Simulation summary

formula, symmetry, case, functional, remark, result
a-GeSe2, -, "one HF molecule, at the minimum-energy site of one simulation cell, centre 2.66 Å from the closest atom of the guest-free glass, closest contact H···Se = 2.13 Å", r2SCAN+rVV10, not checked against measurements; a learned potential made the glass, "solution energy (from the free gas, negative if bound) -0.45 eV; zero-point correction to the solution energy 0.05 eV"
zirconium carbide (ZrC), "Fm-3m, cubic", "Pt substitutional on Zr (Pt(Zr)), chemical-potential range limited by precipitation of the pure elements or by vacancies forming spontaneously, without other compounds as competing phases", RPBE on r2SCAN geometries, not checked against measurements, "solution energy (Zr-rich, Pt from bulk Pt) 3.92 eV; solution energy (C-rich, Pt from bulk Pt) 3.04 eV"
tantalum nitride (TaN), "P-6m2, hexagonal", "Be substitutional on N (Be(N)), chemical-potential range limited by precipitation of the pure elements or by vacancies forming spontaneously, without other compounds as competing phases", PBEsol on r2SCAN geometries, not checked against measurements; may not be converged with the cell's size, "solution energy (Ta-rich, Be from bulk Be) 3.75 eV; solution energy (N-rich, Be from bulk Be) 6.41 eV"
interstitial In in amorphous WO3, -, "q = +3, midgap Fermi level, mean over the most stable site in each supercell", r2SCAN+rVV10 on r2SCAN geometries, not checked against measurements; a learned potential made the glass; the glass settled further in some cells, solution energy (against bulk In) -5.10 eV; solution energy (against a free In atom) -7.74 eV
an extra Ga atom in amorphous Ta40W35Si25, -, "relaxed from the largest voids, mean over sites", PBEsol on r2SCAN geometries, "not checked against measurements; a learned potential made the glass; an estimate, as the glass settled further at some sites; the glass settled further at some sites", solution energy (against bulk Ga) 0.57 eV
hafnium nitride (HfN), "Fm-3m, cubic", "Ga substitutional on Hf (Ga(Hf)), chemical-potential range limited by precipitation of the pure elements or by vacancies forming spontaneously, without other compounds as competing phases", r2SCAN, not checked against measurements, "solution energy (Hf-rich, Ga from bulk Ga) 3.92 eV; solution energy (N-rich, Ga from bulk Ga) 3.03 eV"
titanium silicon carbide (Ti3SiC2), "P6_3/mmc, hexagonal", "Mn substitutional on Ti (Mn(Ti)), most stable of the symmetry-inequivalent sites", RPBE on r2SCAN geometries, not checked against measurements, solution energy (against bulk Mn and bulk Ti) 1.72 eV
tantalum carbide (TaC), "Fm-3m, cubic", Ga in an interstitial position (Ga(i)), r2SCAN, not checked against measurements; it pushes an atom of C off its site, solution energy (against bulk Ga) 9.00 eV
tungsten disilicide (WSi2), "I4/mmm, tetragonal", Rh substitutional on Si (Rh(Si)), PBEsol on r2SCAN geometries, not checked against measurements; may not be converged with the cell's size, solution energy (against bulk Rh and bulk Si) 2.24 eV
TiAlN2, I41/amd, "interstitial Pd, an ordered alloy", RPBE on r2SCAN geometries, not checked against measurements, solution energy (against bulk Pd) 8.40 eV
titanium disilicide (TiSi2), "Cmcm, orthorhombic", Au in an interstitial position (Au(i)), RPBE on r2SCAN geometries, not checked against measurements, solution energy (against bulk Au) 3.75 eV
trinickel silicide (Ni3Si), "Pm-3m, cubic", "He in an interstitial position (He(i)), lowest-energy site, He coordinated by 3 Ni and 1 Si, relative to He gas", PBEsol on rescaled r2SCAN geometries, not checked against measurements, solution energy (without zero-point energy) 4.98 eV; solution energy (with zero-point energy from r2SCAN) 5.09 eV
WC, P-6m2, "Ti on W's site, rich limits set by the pure elements or spontaneous vacancies, ignoring other compounds", RPBE on r2SCAN geometries, not checked against measurements; may not be converged with the cell's size, "solution energy (W-rich, Ti from bulk Ti) 0.16 eV; solution energy (C-rich, Ti from bulk Ti) -0.25 eV"
IrO2, P42/mnm, Be on Ir's site, r2SCAN, not checked against measurements, solution energy (against bulk Be and bulk Ir) -2.16 eV
AlSc, "Pm-3m, cubic", Ge substitutional on Al (Ge(Al)), optB86b-vdW on r2SCAN geometries, not checked against measurements, solution energy (against bulk Ge and bulk Al) -0.20 eV
gold (Au), "Fm-3m, cubic", substitutional La (La(Au)), RPBE on r2SCAN geometries, not checked against measurements, solution energy (against bulk La) -1.80 eV
NiSi2, Fm-3m, interstitial Pd, PBEsol on r2SCAN geometries, not checked against measurements; it pushes an atom of Ni off its site, solution energy (against bulk Pd) 1.30 eV
AlOs, "Pm-3m, cubic", "Be substitutional on Al (Be(Al)), chemical-potential range limited by precipitation of the pure elements or by vacancies forming spontaneously, without other compounds as competing phases", RPBE on r2SCAN geometries, not checked against measurements, "solution energy (Os-rich, Be from bulk Be) 0.32 eV; solution energy (Al-rich, Be from bulk Be) 1.05 eV"
tantalum (Ta), "Im-3m, cubic", substitutional Cd (Cd(Ta)), PBEsol on r2SCAN geometries, not checked against measurements, solution energy (against bulk Cd) 0.78 eV
tantalum disilicide (TaSi2), "P6_222, hexagonal", "C in an interstitial position (C(i)), C at the most stable site, with 2 Si and 1 Ta neighbors, relative to diamond", r2SCAN, not checked against measurements, solution energy (without zero-point energy) 3.45 eV
rhodium silicide (RhSi), "Pnma, orthorhombic", "Li substitutional on Si (Li(Si)), chemical-potential range limited by precipitation of the pure elements or by vacancies forming spontaneously, without other compounds as competing phases", PBEsol on r2SCAN geometries, not checked against measurements, "solution energy (Rh-rich, Li from bulk Li) 0.01 eV; solution energy (Si-rich, Li from bulk Li) 1.78 eV"
vanadium disilicide (VSi2), "P6_222, hexagonal", "O bound to the V vacancy, relative to the defect-free crystal, O adjacent to 3 Si, H2O as O source and H2 as by-product, pure V as reservoir for the removed V", RPBE on rescaled r2SCAN geometries, not checked against measurements, solution energy (without zero-point energy) 4.19 eV; solution energy (with zero-point energy from r2SCAN) 3.98 eV
titanium nitride (TiN), "Fm-3m, cubic", "Sb substitutional on N (Sb(N)), chemical-potential range limited by precipitation of the pure elements or by vacancies forming spontaneously, without other compounds as competing phases", optB86b-vdW on r2SCAN geometries, not checked against measurements, "solution energy (Ti-rich, Sb from bulk Sb) 7.93 eV; solution energy (N-rich, Sb from bulk Sb) 10.44 eV"
a-ZrSiO4, -, "one H2 molecule, at the minimum-energy site of one simulation cell, centre 2.55 Å from the closest atom of the guest-free glass, closest contact H···O = 2.43 Å", PBE0-D3(BJ) on r2SCAN+rVV10 geometries, not checked against measurements; a learned potential made the glass, "solution energy (from the free gas, negative if bound) -0.11 eV"